Crystal, Space group, Functional, Computed bandgap energy [eV]
monoclinic Ba5As2O2, "C2/m, monoclinic", r²SCAN+rVV10, 1.4